Simulation summary

According to r2SCAN+SOC, holes in RbSmSe2 [R-3m] has a maximum power factor divided by relaxation time at 300 K of 4.1 ×10¹⁰ W/(m K² s), a maximum power factor divided by relaxation time at 600 K of 11 ×10¹⁰ W/(m K² s) and a maximum power factor divided by relaxation time at 900 K of 22 ×10¹⁰ W/(m K² s).